Compound, Case, Theory, Result
the first transition state in the aqueous cleavage of the Si-Si bond of SiH(SiH3)(OH)-SiH3 (a cluster model of silicon) by F⁻, "3 further explicit waters, etchant at 1 mol/L, associative path; at this point: Si-F forms", ωB97M-V/SMD//B3LYP-D4, bond order (Wiberg) of the Si–Si linkage to the departing fragment 0.94; net atomic charge of the silicon centre from intrinsic atomic orbitals 0.76 e; IAO partial charge of the leaving silicon atom 0.34 e; Wiberg index of the developing Si···F bond 0.20
aqueous SiH(OH)-SiH2 in the ring SiH(OH)(SiH2)4, before any attack on the bond shown by the dash, ωB97M-V/SMD//B3LYP-D4, "bond order (Wiberg) of the Si–Si linkage to the departing fragment 0.95; net atomic charge of the silicon centre from intrinsic atomic orbitals 0.72 e; IAO partial charge of the leaving silicon atom 0.17 e; HOMO eigenvalue -8.908 eV; LUMO energy level (E_LUMO, potentially a diffuse state) 0.419 eV"
the first intermediate in the aqueous cleavage of the Si-Si bond of SiH(NH2)2-SiH3 (a cluster model of silicon-rich nitride) by HF2⁻, "3 further explicit waters, etchant at 1 mol/L, associative path; at this point: adduct", ωB97M-V/SMD//B3LYP-D4, bond order (Wiberg) of the Si–Si linkage to the departing fragment 0.91; net atomic charge of the silicon centre from intrinsic atomic orbitals 1.19 e; IAO partial charge of the leaving silicon atom 0.29 e; Wiberg bond index of the newly formed Si–F bond 0.45
"first transition state in the aqueous cleavage of the Si-Si bond of SiHF-Si on an edge of a ten-atom cage cut from silicon and capped with H, as on a (100) face (a cluster model of silicon) by OH⁻", "3 further explicit waters, etchant at 1 mol/L, associative path; at this point: Si-O forms and 2 H transfers", ωB97M-V/SMD//B3LYP-D4, bond order (Wiberg) of the Si–Si linkage to the departing fragment 0.96; net atomic charge of the silicon centre from intrinsic atomic orbitals 0.77 e; IAO partial charge of the leaving silicon atom 0.01 e; Wiberg index of the developing Si···O bond 0.10
first transition state in the aqueous cleavage of the Si-Si bond of Si(SiH3)(OH)F-SiH3 (a cluster model of silicon) by HF2⁻, "3 further explicit waters, etchant at 1 mol/L, associative path; at this point: Si-F forms and H transfer", ωB97M-V/SMD//B3LYP-D4, bond order (Wiberg) of the Si–Si linkage to the departing fragment 0.93; net atomic charge of the silicon centre from intrinsic atomic orbitals 1.14 e; IAO partial charge of the leaving silicon atom 0.32 e; Wiberg index of the developing Si···F bond 0.17
second transition state in the aqueous oxidation of the Si-Si bond of SiH2(OH)-Si(SiH3)2GeH3 (a cluster model of SiGe) by peracetic acid, "3 further explicit waters, etchant at 1 mol/L, multistep oxidation; at this point: Si-O forms, Si-Si breaks and O-O breaks", ωB97M-V/SMD//B3LYP-D4, bond order (Wiberg) of the Si–Si linkage to the departing fragment 0.74; net atomic charge of the silicon centre from intrinsic atomic orbitals 1.02 e; IAO partial charge of the leaving silicon atom -0.18 e
transition state in the aqueous cleavage of the Si-Si bond of Si(SiH3)F2-SiH3 (a cluster model of silicon) by HF, "1 further explicit water, etchant at 1 mol/L, direct path with no adduct; at this point: Si-F forms, Si-Si breaks and 2 H transfers", ωB97M-V/SMD//B3LYP-D4, bond order (Wiberg) of the Si–Si linkage to the departing fragment 0.49; net atomic charge of the silicon centre from intrinsic atomic orbitals 1.47 e; IAO partial charge of the leaving silicon atom -0.05 e; Wiberg index of the developing Si···F bond 0.59
second transition state in the aqueous oxidation of the Si-Si bond of Si(OH)3-SiH3 (a cluster model of silicon) by H2O2 with F⁻, "3 further explicit waters, etchant at 1 mol/L, its parts already together, multistep oxidation; at this point: Si-O forms, Si-Si breaks, O-O breaks and H transfer", ωB97M-V/SMD//B3LYP-D4, bond order (Wiberg) of the Si–Si linkage to the departing fragment 0.64; net atomic charge of the silicon centre from intrinsic atomic orbitals 1.62 e; IAO partial charge of the leaving silicon atom 0.29 e
transition state in the aqueous cleavage of the Si-Si bond of SiH3-SiH3 (a cluster model of silicon) by HF with H3O⁺, "3 further explicit waters, etchant at 1 mol/L, its parts already together, direct path with no adduct; at this point: Si-F forms, Si-Si breaks and 3 H transfers", ωB97M-V/SMD//B3LYP-D4, bond order (Wiberg) of the Si–Si linkage to the departing fragment 0.50; net atomic charge of the silicon centre from intrinsic atomic orbitals 0.85 e; IAO partial charge of the leaving silicon atom -0.03 e; Wiberg index of the developing Si···F bond 0.43
fourth transition state in the aqueous oxidation of the Si-Si bond of Si(SiH3)2F-SiH3 (a cluster model of silicon) by HO2⁻, "3 further explicit waters, etchant at 1 mol/L, multistep oxidation; at this point: Si-O forms, Si-Si breaks, O-O breaks and H transfer", ωB97M-V/SMD//B3LYP-D4, bond order (Wiberg) of the Si–Si linkage to the departing fragment 0.68; net atomic charge of the silicon centre from intrinsic atomic orbitals 0.78 e; IAO partial charge of the leaving silicon atom 0.28 e
second transition state in the aqueous cleavage of the Si-Si bond of SiH2(SiH3)-SiH3 (a cluster model of silicon) by HF2⁻ with NH4⁺, "3 further explicit waters, etchant at 1 mol/L, its parts already together, associative path; at this point: Si-Si breaks and H transfer", ωB97M-V/SMD//B3LYP-D4, bond order (Wiberg) of the Si–Si linkage to the departing fragment 0.67; net atomic charge of the silicon centre from intrinsic atomic orbitals 0.59 e; IAO partial charge of the leaving silicon atom 0.06 e
the second transition state in the aqueous oxidation of the Si-Si bond of SiH(SiH3)2-SiH3 (a cluster model of silicon) by H2O2 with F⁻, "3 further explicit waters, etchant at 1 mol/L, its parts already together, multistep oxidation; at this point: Si-O forms, Si-Si breaks, O-O breaks and H transfer", ωB97M-V/SMD//B3LYP-D4, bond order (Wiberg) of the Si–Si linkage to the departing fragment 0.66; net atomic charge of the silicon centre from intrinsic atomic orbitals -0.02 e; IAO partial charge of the leaving silicon atom 0.69 e; Wiberg index of the developing Si···O bond 0.18
second transition state in the aqueous oxidation of the Si-Si bond of SiF-Si under the dimer of a nine-atom cage cut from Si(100) and capped with H (a cluster model of silicon) by HO2⁻, "3 further explicit waters, etchant at 1 mol/L, multistep oxidation; at this point: Si-O forms, Si-Si breaks and O-O breaks", ωB97M-V/SMD//B3LYP-D4, bond order (Wiberg) of the Si–Si linkage to the departing fragment 0.65; net atomic charge of the silicon centre from intrinsic atomic orbitals 0.86 e; IAO partial charge of the leaving silicon atom 0.14 e
first transition state in the aqueous cleavage of the Si-Si bond of Si(SiH3)2(OH)-SiH3 (a cluster model of silicon) by HF, "6 further explicit waters, etchant at 1 mol/L, associative path; at this point: Si-F forms", ωB97M-V/SMD//B3LYP-D4, bond order (Wiberg) of the Si–Si linkage to the departing fragment 0.89; net atomic charge of the silicon centre from intrinsic atomic orbitals 0.61 e; IAO partial charge of the leaving silicon atom 0.25 e; Wiberg index of the developing Si···F bond 0.18
second transition state in the aqueous cleavage of the Si-Si bond of SiH2(OH)-Si(GeH3)3 (a cluster model of SiGe) by OH⁻, "3 further explicit waters, etchant at 1 mol/L, associative path; at this point: Si-Si breaks", ωB97M-V/SMD//B3LYP-D4, bond order (Wiberg) of the Si–Si linkage to the departing fragment 0.34; net atomic charge of the silicon centre from intrinsic atomic orbitals 1.26 e; IAO partial charge of the leaving silicon atom -0.27 e